First-principles data

clean Mo(110), gain peak (mostly the rock of CH3 bonded to C; the lower in wavenumber of 2 such) in the infrared difference spectrum (after less before, reacting groups only, field normal to the surface, 20 cm-1 line width) of the step AlMe2(OiPr) → AlMe(OiPr)* + Me*, computational cell 1.1 nm² in area by r2SCAN+rVV10 (remark: not checked against measurements; the product may have lower forms) -> ΔIIR gained per cell (equal-height single line) 1.6 km/mol
TiN(111)/o-Hf0.5Zr0.5O2/TiN(111) capacitor with 5.6 excess O atoms/nm², added O atom (bonded to 1 Hf at 2.04 Å and 3 Ti at 2.13 to 2.15 Å; 1.2 Å outside the electrode's outer plane that the polarization points towards) at interstitial O (1.2 Å outside the electrode's outer plane that the polarization points towards) in a stack by r²SCAN (remark: one small model of the interface; the oxide has a head-to-head domain wall; includes a wider rearrangement of the stack; atoms move off their sites) -> q_Bader(O) in the ground state -1.39 e
wurtzite AlN (space group P63mc), O on N's site next to Zr on Al's site, charge -1, spin 1/2, about Cs symmetry, nucleus: Zr with 1 O at 2.11 Å and 4 N at 2.11 to 2.80 Å, part of the defect and with the most spin by PBEsol on HSE06 geometries (remark: hardly checked against measurements for such a metal; the orbital term is left out, and may be large; the isotropic part lacks core polarization) -> Zr-91 spin-dipolar hyperfine constant A_dip (A∥ = A_iso + 2A_dip) 15.0 MHz
amorphous Ta2O5 with 4.7 OH/nm², reaction O-H* + O-AlEt2* → (O)2AlEt* + C2H6 (later ligand exchange; following O-H* + AlEt3 → O-AlEt2* + C2H6; the grafted Al is bonded to one O and one OH of the surface), slab model with a 1.27 nm² lateral cell by HSE06-D3(BJ)//r2SCAN+rVV10 (remark: not checked against measurements; one patch of a glass that a learned potential made) -> reaction energy with products at infinite separation -0.20 eV, best-site reaction energy, products separated -0.68 eV, reaction energy to the adsorbed products, before desorption -0.59 eV, E_des of the gaseous product 0.39 eV